DFT results

Task: estimate the RPBE//rev-vdW-DF2 result for CH3CHOH adsorbed on Ru(0001) precovered with 0.6 cymene per nm² (1.59 nm² cell, cymene: p-cymene) (remark: the same calculation in rev-vdW-DF2 missed its lab check on clean surfaces; the clean surface's cell may differ in width).
Answer: ΔΔE_ads vs. clean surface (positive = weaker binding) 0.13 eV